Calculated properties

At the r²SCAN level, orthorhombic GeMn4Ru in #65 shows a shear modulus of 46 GPa and a Young modulus of 122 GPa.